Compound	Space group	System	Theory	Remark	Result
polar o-Hf0.5Zr0.5O2 with 3.12% of the cations replaced by Ca and 1.56% of the O sites left vacant as compensation	-	biaxially strained (-3%) (001) film, one Zr16Hf15CaO63 special quasi-random supercell, monodomain state, direction 1 the long axis and direction 3 the polar axis, with P measured from fluorite	r2SCAN meta-GGA	not checked against measurements; functionals disagree widely	out-of-plane d33,f of a substrate-clamped film -0.57 pm/V
aqueous-phase ligand exchange between [Zr(OH)4(H2O)2] and CH4N2O yielding [Zr(CH4N2O)(OH)4(H2O)] + H2O	-	ligand, in any protonation state: urea	PBE0-D3(BJ)/SMD//B3LYP-D4 with no outer waters	not checked against measurements, and ωB97M-V/SMD's mean absolute error on binding constants is 8.1 log units	log_10 K (25 °C) 1.3
amorphous InGaZnO4 of low density (5.24 g/cm³)	-	O atom (bonded to 1 In, 1 Ga and 1 Zn; 2.63 Å from the defect) at an O vacancy holding two H (charge +2; as one H on metal and a hydroxyl; the missing O was bonded to 2 In and 2 Zn; nearest metals In at 2.0 Å, In at 2.2 Å, Zn at 2.2 Å, Zn at 2.3 Å and Ga at 3.4 Å)	LAK on r²SCAN geometries	such values missed their lab check; a learned potential made the glass; the sign means little, as η is near 1	¹⁷O C_Q -2.43 MHz
AlF adsorbed on the Al/Rh-terminated RhAl(110) surface	-	-	optB88-vdW//rev-vdW-DF2	the same calculation in rev-vdW-DF2 missed its lab check	binding energy to the surface (negative if bound) -2.82 eV; E_form (ref. Al(s), HF(g), H2(g)) -2.97 eV
isolated neutral Co–Sb atom pair	-	state: lowest found, energy reference: free atoms	scalar-relativistic LDA	not checked against measurements	interatomic potential at 0.7 Å 636.9 eV; interatomic potential at 0.8 Å 389.7 eV; interatomic potential at 0.9 Å 244.8 eV; interatomic potential at 1 Å 154.8 eV; interatomic potential at 1.1 Å 95.64 eV; interatomic potential at 1.2 Å 59.04 eV
amorphous multicomponent oxide with In, Ga and Zn cations in a mole ratio of 3:2:1	-	In atom (bonded to 6 O at 2.13 to 2.29 Å), sample 2, generated by quenching, no defect introduced	r²SCAN with semicore states	such values missed their lab check, which had only other elements; a learned potential made the glass	¹¹⁵In NQCC (C_Q) 147 MHz
gas-phase dissociative electron attachment e⁻ + MoCl5(NHMe2) → MoCl4(NHMe2)⁻ + Cl	-	-	B2GP-PLYP-D3(BJ)//ωB97X-D3(BJ)	not checked against measurements	minimum energy thermochemically required for the reaction at 0 K -0.61 eV
reaction C6H6* → CHCHCHCHCHCH* on Al-terminated γ-TiAl(110)	-	-	r²SCAN+rVV10//rev-vdW-DF2	not checked against measurements; the slab's lower magnetic state isn't used	surface reaction energy ΔE, each adsorbate in its own cell 0.36 eV
reaction MoH2(EtCp)2* + H* → MoH2(EtCp)* + EtCpH* on Mo(110)	-	EtCpH: 1-ethylcyclopentadiene	r²SCAN+rVV10//rev-vdW-DF2	the same calculation in rev-vdW-DF2 missed its lab check; a much lower path may exist; only an estimate, as no saddle converged	activation barrier from reactants adsorbed at infinite separation 2.61 eV
TaSi2 (tantalum disilicide)	P6222, #180	vacancy-assisted Li migration, substituting for Si, as a complex with a vacant Si site	PBEsol on r²SCAN geometries	not checked against measurements; a lower, disordered structure isn't counted	solute–vacancy binding enthalpy at 0 K (positive when the pair is bound) -0.12 eV
clean W(110)	-	NH3 adsorbed on a full inhibitor layer of acetic acid (bound by AcOH → C2H3O2* + ½ H2; 7.4 per nm²), A = 1.48 nm² per cell	transition-state theory on r²SCAN+rVV10	this method missed its lab check on layers' densities and losses	k_B T² d ln k_des/dT for molecular desorption at 250 °C 0.09 eV; log₁₀ of the Arrhenius prefactor for desorption of the intact molecule, in s⁻¹, at 250 °C 13.4; log10 of the rate coefficient for molecular desorption in s⁻¹ at 150 °C 12.3; log10 of the rate coefficient for molecular desorption in s⁻¹ at 250 °C 12.5; log10 of the rate coefficient for molecular desorption in s⁻¹ at 350 °C 12.7; log10 of the rate coefficient for molecular desorption in s⁻¹ at 450 °C 12.7
polar Pca2₁ ZrO2 with cation-site fractions of 12.5% La and 12.5% Nb	-	stress-free, single Zr24La4Nb4O64 special quasirandom structure, collective polarization reversal through the nonpolar tetragonal intermediate	r²SCAN+rVV10	this method missed its lab check; the polar phase is strongly distorted; real films switch at far lower fields	intrinsic coercive field from the maximum slope of the switching path, forward 5.4 MV/cm; intrinsic E_c from the steepest slope of the path (backward) 5.6 MV/cm
gaseous Ta(NtBu)(OH)3	-	name: (tert-butylimido)trihydroxotantalum	ωB97M-V without VV10//ωB97X-D3(BJ)	-	dipole moment 2.47 D
bare Ru(0001)	-	C atom (in C5H4; bonded to H and 2 C, and to Ru of the surface; C-C 1.41 to 1.47 Å, C-surface Ru 2.46 Å; one of 2 alike) of the adsorbed product of the step C5H5* → C5H4* + H* (earlier: Cp is adsorbed alone), coverage 0.99 per nm²	PBEsol ΔSCF on r²SCAN+rVV10 geometries	its lab check passed, but had no case like this; the product may have lower forms	C 1s XPS peak position on a Fermi-referenced binding-energy scale calibrated with one measured line 284.18 eV
non-crystalline HfO2 with 6.7 surface OH groups per square nanometer	-	reaction O-H* + Hf(NEtMe)4 → O-Hf(NEtMe)3* + HNEtMe (Hf(NEtMe)4 = tetrakis(ethylmethylamido)hafnium) at a full inhibitor layer of (dimethylamino)trimethylsilane (bound by SiMe3(NMe2) + H* → SiC3H9* + C2H7N; 2.5 per nm²), less one molecule per cell,, A = 1.19 nm² per cell	optB88-vdW//r²SCAN+rVV10	not checked against measurements; one patch of a glass that a learned potential made	energy of the adsorbed products relative to the separated reactants -1.77 eV; overall energy change of reaction from isolated reactants to isolated products -2.01 eV
H-terminated Si(110) except at the reaction site	-	reaction SiH2Cl2(g) → SiHCl2* + H* (dissociative adsorption) at two bonded surface atoms (bare Ge and bare Ge), A = 1.25 nm² per surface cell	transition-state theory on HSE06-D3(BJ)//r²SCAN+rVV10 with a ωB97M-V cluster correction	r2SCAN+rVV10 missed its lab check on barriers	base-10 logarithm of the rate constant (s⁻¹) at 800 °C, with the adsorbed state as the initial state 7.9; base-10 logarithm of the rate constant (s⁻¹) at 1000 °C, with the adsorbed state as the initial state 8.5
tetragonal P42/nmc ZrO2 with Lu and Nb substituting 3.12% and 3.12% of the cations, respectively	-	0 GPa, Zr30LuNbO64 quasirandom supercell, single configuration	HSE06 hybrid DFT	not checked against measurements	smallest pseudocubic lattice constant 5.076 Å; intermediate axis length of the pseudocubic unit cell 5.080 Å; longest edge of the pseudocubic cell 5.206 Å
dissociation of adsorbed HCl into adsorbed Cl and H on Al/Ni-terminated NiAl(110)	-	-	optB88-vdW//rev-vdW-DF2	the same calculation in rev-vdW-DF2 missed its lab check	activation energy (E_a) relative to the adsorbed reactant state 0.19 eV; transition-state energy relative to the gas-phase reactant -0.08 eV
gas-phase reaction Al(CH3)3 + SiF(OSiH3)3 → Al(CH3)2F + Si(CH3)(OSiH3)3	-	second reactant: a molecular model of a fluoride; surface modeled: silica	transition-state theory with Eckart tunneling on ωB97M-V//ωB97X-D3(BJ)	not checked against measurements	log10 of the reaction efficiency k/k_coll at 100 °C in the high-pressure limit -13.0; log10 of the reaction efficiency k/k_coll at 200 °C in the high-pressure limit -11.7; log10 of the reaction efficiency k/k_coll at 300 °C in the high-pressure limit -10.7; log10 of the reaction efficiency k/k_coll at 400 °C in the high-pressure limit -10.0
gas-phase reaction Cu(acac)2 + H2 → CuH(acac) + Hacac	-	acac: acetylacetonato	PBE0-D3(BJ)	not checked against measurements; the saddle lies below the separated products; oxidative addition wasn't searched	H_TS − ΣH(separated reactants) at 298 K, one step 115.3 kJ mol⁻¹; Eyring activation entropy of one step at 298 K and 1 bar, with separated reactants as reference -98 J/(mol K)
aqueous acid attack by H3O⁺ on cluster-modeled SiO2 (Si(OH)3-OSiH3) with hydrolytic Si-O bond rupture	-	1 further explicit water, etchant at 1 mol/L, associative path	ωB97M-V/C-PCM//B3LYP-D4	this method missed its lab check; with so few waters the separated reactants lie too high, so the etchant seems too reactive	ΔG‡(25 °C, largest rise from reactants or any earlier minimum) 66.6 kJ mol⁻¹; log10 of the reaction rate per bond in 1/s from the Eyring equation at 25 °C with 1 M etchant 1.1
gaseous Ni(NH3)	-	name: amminenickel	r²SCAN-D4//ωB97X-D3(BJ)	a ground state's spin is unsure	ΔE_elec(triplet − singlet) -0.10 eV
the reaction ZrCpCl2* → ZrCl2* + (Cp)* on Si-terminated ZrSi2(021) (axes c < a < b)	-	-	optB88-vdW//rev-vdW-DF2	the same calculation in rev-vdW-DF2 missed its lab check; close to its periodic image, so may depend on the cell's size; the barrier may be too low, as DFT didn't follow the whole path; a much lower path may exist	activation energy (E_a) relative to the adsorbed reactant state 2.01 eV
unsupported 8-cation-layer slab model of the (0001) surface of α-Al2O3 (corundum, R-3c)	-	planes indexed in a 4.8 Å × 4.8 Å × 13.0 Å cell, peroxide-type O adatom coverage of 1 per 20 Å² cell on each face	one-shot HSE06 on r²SCAN+rVV10 orbitals and geometries	this method missed its lab check; the k-mesh can miss a band edge	mean bulk-based ionization potential (IP) of the top and bottom surfaces 8.40 eV